First-principles data

Formula  Space group  Case  Theory  Remark  Result
a-InGaO (In:Ga = 1:1)  -  O atom (bonded to 2 In and 1 Ga; 3.45 Å from the defect) at an O vacancy (charge +2; the missing O was bonded to 1 In and 2 Ga; nearest metals Ga at 2.2 Å, Ga at 2.3 Å, In at 2.5 Å, Ga at 2.8 Å and Ga at 3.6 Å)  r²SCAN  not checked against measurements; a learned potential made the glass; without the cell's charged background, about 0.2 eV higher per unit of positive charge; with the core hole its sign may differ  initial-state O 1s binding-energy shift (relative to its element's mean in the defect-free film) 0.28 eV; initial-state O 1s binding-energy shift (relative to the same atom without the defect) 0.38 eV
a 4-atom In cluster on bare β-Si3N4(0001)  -  unreacted with the surface  r2SCAN+rVV10  this method missed its lab check; the surface is metastable, as it has a lower form  energy of the heaped or upright form less the flat-lying form 0.82 eV
vitreous GeSe  -  reaction Ge-Se + H2 → Ge-H + H-Se of one molecule with one Ge-Se bond, at one 2.53 Å bond picked for a low transition state, with the attacked Ge bonded to 2 Se and 1 Ge, and the leaving Se to 2 Ge at an angle of 99° to the bond, before the molecule comes  r2SCAN+rVV10  a learned potential made the glass  Bader charge of the attacked Ge 0.58 e; Bader charge of the leaving Se -0.62 e
the reaction BH3* → BH2* + H* on Ir(111) precovered with 3.1 acac per nm²  -  1.61 nm² cell, acac: acetylacetonate  harmonic transition-state theory on r2SCAN+rVV10//rev-vdW-DF2  the same calculation in rev-vdW-DF2 missed its lab check on clean surfaces' barriers; an adsorbed state may be short-lived; the layer has a lower arrangement that the search missed; the search may have missed a lower arrangement of the layer; no saddle was found on the path; further bonds break past the saddle  log10 of the forward rate constant in s⁻¹ (200 °C) 10.6; log10 of the forward rate constant in s⁻¹ (300 °C) 11.1; log10 of the forward rate constant in s⁻¹ (400 °C) 11.6
SiO2(101) (α-cristobalite, 4.9 single silanols/nm²)  -  band of the bend of OH bonded to Si (the 3rd highest in wavenumber of 6 such; one mode per cell) at the reacting site before the step Si-O-H* + HfCl4 → Si-O-HfCl3* + HCl (earlier: SiCl4 binds at O-H and loses Cl as HCl, then H2O replaces the grafted group's Cl with OH, releasing HCl (three times)), 1.6 nm² cell  r2SCAN+rVV10  not checked against measurements  infrared intensity (per cell, field normal to the surface) 17 km/mol
OC(O)CHCO(ads) on Rh(100)  -  -  RPBE//rev-vdW-DF2  the same calculation in rev-vdW-DF2 missed its lab check  formation energy (against H2O(g), CH4(g) and H2(g)) 5.61 eV
aqueous cleavage of the Si-N bond of the silicon-rich nitride cluster model Si(SiH3)2(NH2)-NHSiH3 by HF  -  3 further explicit waters, etchant at 1 mol/L, an alternative to the lowest path found, associative path  LC-ωPBE-D3(BJ)/SMD//B3LYP-D4  this method missed its lab check; rough, as a constrained structure stands in for a saddle; ωB97M-V's Si-N barriers are far below those from measured etch rates  Gibbs energy barrier at 25 °C (largest rise from the reactants or any minimum reached first) 74.4 kJ/mol
the reaction Al(CH3)2Cl* → Al(CH3)Cl* + CH3* on Al/Ni-terminated NiAl(110) precovered with 22.4 Ni per nm²  -  0.94 nm² cell  rev-vdW-DF2  this method missed its lab check on clean surfaces' barriers; the surface itself rearranges; the program warned about an electronic state; the layer rearranges into a higher form than its reference, and a lower one may exist  activation barrier from the adsorbed reactant 0.11 eV
Ge(110) surface with each topmost Ge atom bonded to one H atom  -  etch step (*Ge)(*GeH)2Ge• + CCl4(g) → (*Ge)(*GeH)2GeCl + CCl3(g) (the dangling bond taking Cl from CCl4), 1.36 nm² cell  transition-state theory on HSE06-D3(BJ)//r2SCAN+rVV10  this method missed its lab check on barriers; semilocal DFT tends to lower or remove radicals' barriers  log10 of the rate of crossing the barrier in s⁻¹ (from the gas at 1 Torr, per free site, 600 °C) 3.8; log10 of the rate constant of crossing the barrier in s⁻¹ (from the adsorbed state, 25 °C) 11.6; log10 of the rate constant of crossing the barrier in s⁻¹ (from the adsorbed state, 250 °C) 11.9; log10 of the rate constant of crossing the barrier in s⁻¹ (from the adsorbed state, 600 °C) 12.1
the reaction Si2H6* → SiH3SiH2* + H* on Si-terminated NbSi2(10-12) precovered with 7.8 CH3O per nm²  -  1.53 nm² cell  r2SCAN+rVV10//rev-vdW-DF2  not checked against measurements; the surface itself rearranges; an adsorbed state may be short-lived; it may split as it lands  reaction energy (each species adsorbed separately) 0.69 eV
rhombohedral Bi2Se3  R-3m, No. 166  titanium interstitial defect  r2SCAN+rVV10 with HSE06 band edges  a lower state may be missing; a charge may not be stable; a further charge may be stable; this method missed its lab check  highest stable charge 4 e
CuAu-type InGaAs2  -  carbon–carbon complex (C_As–C_As), In and Ga in alternate (001) planes (the real alloy is mostly random), charge +2, C1 symmetry, local vibrational mode: the 2nd highest of 4 found about its light atoms  r²SCAN  -  isotope shift of the harmonic wavenumber (¹³C in place of ¹²C at both of the defect's C) -14.4 cm-1
iridium silicide IrSi  Pnma, No. 62  vacancy-assisted iron migration, on Ir's site, paired with a vacancy of Ir, axes b < a < c  r²SCAN  this method missed its lab check; an upper bound  activation energy of diffusion at a fixed vacancy concentration 2.95 eV
amorphous In-Ga-Zn oxide (In:Ga:Zn = 4:1:1)  -  O atom (neighbours Ga at 1.94 Å (which has 3 O), In at 2.05 Å (4 O), In at 2.30 Å (6 O), In at 2.33 Å (6 O); 3.17 Å from the defect) at an O vacancy holding one H (charge -1; as H on metal; the missing O was bonded to 2 In, 1 Ga and 1 Zn; nearest metals In at 1.7 Å, Ga at 1.8 Å, Zn at 2.3 Å, In at 2.5 Å and Zn at 3.8 Å)  LAK ΔSCF on r2SCAN geometries  not checked against measurements; a learned potential made the glass; metals trap two of the electrons, and in HSE06 such forms are almost never as stable as charge +1; without the cell's charged background, about 0.2 eV higher per unit of positive charge  core-level O 1s binding-energy shift (relative to its element's mean in the defect-free film) 0.17 eV
Si dangling bond with N_2O back-bonds and its Si swapped for Sb, in the interface region of Si4O5N2 on a Si(001) substrate  -  4.1 Å into the amorphous Si4O5N2 from interface 1  HSE  one site in one model; shallow levels aren't counted  stable charge across the gap of Si 0.00 e
InF3(01-12)  -  reaction In* + 3 F* + CH3CN(g) → In vacancy + InF3(CH3CN)(g) at a top In atom (originally bonded to 6 F), 1.17 nm² cell  RPBE//r2SCAN+rVV10  not checked against measurements  overall reaction energy per atom removed 2.50 eV
an O vacancy in amorphous In-Zn oxide (In:Zn = 1:3)  -  153-atom sample no. 5  DD-PBE0 + transition-state theory with r2SCAN prefactors  a learned potential made the glass; not checked against measurements  log10 of the diffusivity's Arrhenius prefactor in cm²/s (charge +2, 100 to 400 °C) -0.5
a-GaZnO (Ga:Zn = 2:1)  -  Ga atom (bonded to 4 O; 2.54 Å from the defect) at interstitial H (charge -1; as a hydroxyl; nearest metals Ga at 2.3 Å, Zn at 2.4 Å, Ga at 2.5 Å, Ga at 2.5 Å and Zn at 2.7 Å)  HSE06 on r2SCAN geometries  such values missed their lab check; a learned potential made the glass; metals trap two of the electrons; includes a lasting rearrangement of the glass  quadrupole coupling C_Q of ⁷¹Ga 13.7 MHz
Cu  Fm-3m, No. 225  substitutional-interstitial Ir-N pair (Ir on the Cu site), 108-site supercell, 4.07 Å apart, sharing 1 host neighbour, N beside 6 Cu  r²SCAN  -  change in the relaxation volume on pairing -0.3 Å³; largest displacement of a host atom 0.16 Å; Bader charge of Ir -0.68 e; shortest Ir-Cu distance 2.52 Å; displacement of Ir off the lattice site 0.04 Å; Bader charge of N -1.21 e
amorphous Ga-Zn oxide (Ga:Zn = 1:5)  -  O atom (bonded to 1 Ga and 2 Zn; 2.95 Å from the defect) at an O vacancy holding two H (charge +2; as one H on metal and a hydroxyl; the missing O was bonded to 4 Zn; nearest metals Zn at 1.9 Å, Zn at 2.0 Å, Zn at 2.4 Å, Zn at 2.7 Å and Zn at 3.5 Å)  LAK on r2SCAN geometries  such values missed their lab check; a learned potential made the glass  quadrupole coupling C_Q of ¹⁷O 5.34 MHz
Si  -  selenium–tellurium complex (Se_Si–Te_Si), net spin 1 μB at charge +1 and 0 μB at charge 0  DD-r2SCAN  depends on the cell's size; such values missed their lab check  relaxation energy (charge +1, from the geometry of charge 0) 0.01 eV; Huang Rhys factor (charge +1, from the geometry of charge 0) 0.91; effective phonon energy (charge +1, along the +1/0 configuration coordinate) 16 meV; relaxation energy (charge 0, from the geometry of charge +1) 0.01 eV; Huang Rhys factor (charge 0, from the geometry of charge +1) 0.89; effective phonon energy (charge 0, along the +1/0 configuration coordinate) 15 meV
nitrogen interstitial close to the amorphous Al2O3/amorphous InGa3Zn2O8 interface  -  0.7 Å into the amorphous InGa3Zn2O8 from interface 2, bonded to 1 In + 2 O at charge +3, bonded to 1 Ga + 1 O + 2 Zn at charge -1  HISS  one site in one model; includes a wider rearrangement of the stack; the same calculation in HSE06 missed its lab check  effective correlation energy U (charge +1) 0.27 eV; effective correlation energy U (charge 0) 0.91 eV
OSG (SiCOH) with one methyl group per Si atom (modeled as Si22C22O33H66)  -  reaction Si-CH3 + HBr → Si-Br + CH4 of one molecule with one Si-CH3 bond, at one 1.85 Å bond picked for a low transition state, with the attacked Si bonded to 2 O and 2 C, and the leaving C to 3 H and 1 Si at angles of 111°, 111° and 113° to the bond  r2SCAN on r2SCAN+rVV10 geometries  the same calculation in r2SCAN+rVV10 missed its lab check on reaction energies; the glass is a bond-switching model  reaction energy (from the free gas and the empty glass, with the by-product removed to the gas, negative if favourable) -1.09 eV
zinc-blende ZnS(110), with one H2S for each top Zn, a third of them split into SH and H  -  intact adsorbed MoO2Cl2, coverage 0.82 per nm²  r2SCAN on r2SCAN+rVV10 geometries  the surface is metastable, as it has a lower form  shift of the vacuum level by the adsorbate (relative to the adsorbate-free surface) 0.75 eV
adsorbate-free Mo(110)  -  band of the antisymmetric deformation of CH3 bonded to three Mo (the higher in wavenumber of 2 such; one mode per cell) at the reacting site after the step GaMe3 → GaMe2* + Me*, 1.1 nm² cell  rev-vdW-DF2  such values missed their lab check in r2SCAN+rVV10; the product may have lower forms  harmonic wavenumber 1305 cm-1
polar orthorhombic (Pca21) ZrO2 with N on 3.12% of the anion sites and H on 3.12% of the anion sites  -  stress-free, Zr32O60N2H2 cell, uniform polarization reversal with oxygen crossing the cation planes, through Pbcm  HSE06 on r2SCAN+rVV10 geometries  not checked against measurements  switching barrier 165.6 meV per formula unit
H/GaP(001)-(2×2)  -  reaction Si2H6(g) + H* → SiH3* + SiH4(g) (exchange with a surface group; the molecule's Si atom bonds to the surface group's H atom, and the rest of the molecule stays on the surface) at a surface P atom, one H on each dimer, 1.18 nm² cell  RPBE//r2SCAN+rVV10  not checked against measurements  adsorption energy before reaction (negative if bound) 0.36 eV; reaction energy (from the separated reactants to the separated products) 0.47 eV; reaction energy (from the separated reactants to the adsorbed products, before desorption) 0.56 eV; desorption energy of the gaseous product -0.09 eV
Mo replacing Al at the coincidence heterointerface of RuAl(110) and the Ta-terminated (0001) face of WC-prototype TaN  -  most stable site, one solute atom per 1.51 nm², matched at 6:10 surface cells, rotated by 24.7°, TaN strained by 1.6% and -0.5%  r²SCAN  an idealized interface, with no sites tried inside the TaN  shortest Mo-Ru distance from the solute 2.56 Å; shortest Mo-Al distance from the solute 2.91 Å; Bader charge of the Mo solute 0.85 e; Voronoi volume of the Mo solute 13.7 Å³
clean GaN(10-10)  -  reaction NH3(g) → NH2* + H* (dissociative adsorption; NH2 goes to the B atom and H to the N atom) at two bonded surface atoms (bare B and bare N), 1.32 nm² cell  r2SCAN+rVV10  not checked against measurements  reaction energy (from the separated reactants to the product) -1.25 eV
hexagonal BN  -  magnesium–vacancy complex (Mg_B–v_N), at the measured lattice, charge -2, atom: N with 2 B at 1.38 Å and 1 Mg at 1.92 Å, 1.9 Å from the defect  HSE06 ΔSCF on r2SCAN geometries  such values missed their lab check  core-level N 1s binding-energy shift (relative to the perfect crystal) -4.09 eV
4H-SiC(0001), with one OH on each top Si atom  -  ordered monolayer of the aminosilane C11H19NSi (O-H* + R-SiMe2(NMe2) → O-SiMe2R* + HNMe2, R = benzyl)  BEEF-vdW on rev-vdW-DF2 geometries  this kind of calculation missed its lab check; on the hexagonally stacked one of this polytype's two terraces  packing density with the lowest energy per molecule (out of 2.04, 2.44 and 3.05) 2.04 molecules/nm²
ruthenium silicide RuSi  Pm-3m, No. 221  under a constant hydrostatic pressure of 4 GPa, in tension along [100], other stresses relaxed, stress and strain counted from the hydrostatic state  r²SCAN  past the first instability in r2SCAN  transverse strain (along [010], at 8.8% tensile strain) -2.0 %; transverse strain (along [010], at 10% tensile strain) -2.4 %; transverse strain (along [010], at 10.9% tensile strain) -2.7 %; transverse strain (along [010], at 12.5% tensile strain) -3.3 %; transverse strain (along [010], at 15% tensile strain) -4.3 %